[GGA-PBEsol] hcp Ni [P63/mmc], (11-20) surface, 3.7 Å film: magnetic moment = 0.8 μB per atom